- wurtzite AlN (P63mc), As on Al's site, charge -2, As relaxed off the site: HSE06 (remark: from a small supercell, whose images affect the defect strongly) As–N distance for the 2 nearest N atoms among the neighbors of As and of its initial site 1.98 Å, spring constant for stretching between arsenic and each of the 2 closest nitrogen atoms adjacent to it or to its initial position 9.1 eV/Å², 3rd shortest As–N distance, counting neighbors of As and of its unrelaxed position 2.52 Å, radial force constant for the 3rd shortest As–N contact (counting N atoms neighbouring As or its unrelaxed site) 1.2 eV/Å², distance r(As–N) to the 4th nearest N (counting atoms neighbouring As or its site before relaxation) 2.83 Å, stretching constant k(As–N) for the 4th nearest N among atoms neighboring As or its starting site 2.5 eV/Å²
- c-BN, As at the B position (As_B), +1 charge state with 1 unpaired e⁻: HSE06 (remark: from a small supercell, whose images affect the defect strongly) shortest As–N distance around As (×3) 1.76 Å, As–N bond-stretching force constant (3 nearest N neighbours) 22.1 eV/Å², distance between As and its 4th closest N neighbour 1.83 Å, k_stretch(As–N) for the 4th nearest N 15.3 eV/Å²
- wurtzite InN (P63mc), As on In's site, charge +2: HSE06 shortest As–N interatomic distance 1.85 Å, bond-stretching force constant k between As and its nearest N neighbor 10.9 eV/Å², d(As–N) for the 2nd–4th nearest N atoms 1.86 Å, bond-stretching force constant between arsenic and each of its 2nd to 4th closest nitrogen atoms 10.2 eV/Å²